We ran RPBE on rescaled rev-vdW-DF2 geometries on subsurface interstitial B under the ferromagnetic Co(0001) surface (B in its lowest-energy position at depths up to 2.15 Å, 2.1 atoms nm⁻²) (remark: the same calculation in rev-vdW-DF2 missed its lab check on pure metals) and found that its absorption energy (B taken from gaseous BH3 minus 3/2 H2, negative if exothermic) is -0.27 eV and its energy relative to B on the surface is -0.17 eV.